First-principles data

Formula; Case; Functional; Remark; Result
amorphous InGaZnO4 generated with a cooling rate of 3 K/ps; "Zn atom (bonded to 4 O; 2.50 Å from the defect) at interstitial H (charge -1; as a hydroxyl; nearest metals Zn at 2.5 Å, Ga at 2.7 Å, Ga at 2.8 Å, Zn at 2.8 Å and In at 2.9 Å)"; DFT (r2SCAN); "such values missed their lab check; a learned potential made the glass; metals trap two of the electrons, and in HSE06 such forms are almost never as stable as charge +1"; "electric quadrupole interaction constant C_Q(⁶⁷Zn) 27.9 MHz; electric-field-gradient (EFG) asymmetry η 0.81"
amorphous InZnO_x (In/Zn = 1/3); Zn atom (bonded to 5 O at 1.98 to 2.46 Å), defect-free, quenched sample 1; HSE06 on r²SCAN geometries; "such values missed their lab check; a learned potential made the glass"; electric quadrupole interaction constant C_Q(⁶⁷Zn) 10.2 MHz
a-InGaZnO (In:Ga:Zn = 5:1:6); "Zn atom (bonded to 4 O; 2.85 Å from the defect) at an O vacancy holding one H (charge +1; as H on metal; the missing O was bonded to 1 In, 1 Ga and 1 Zn; nearest metals Ga at 1.8 Å, In at 2.0 Å, Zn at 2.8 Å, In at 3.4 Å and Zn at 3.7 Å)"; DFT (r2SCAN); "such values missed their lab check; a learned potential made the glass"; "electric quadrupole interaction constant C_Q(⁶⁷Zn) 25.6 MHz; electric-field-gradient (EFG) asymmetry η 0.78"
amorphous InZnO_x (In/Zn = 1/5); "Zn atom (bonded to 5 O; 3.42 Å from the defect) at interstitial H (charge -1; as H on metal; nearest metals Zn at 1.6 Å, In at 2.1 Å, Zn at 2.6 Å, Zn at 3.2 Å and Zn at 3.2 Å)"; HSE06 on r²SCAN geometries; "such values missed their lab check; a learned potential made the glass; usually not the lowest form at this charge"; electric quadrupole interaction constant C_Q(⁶⁷Zn) -21.1 MHz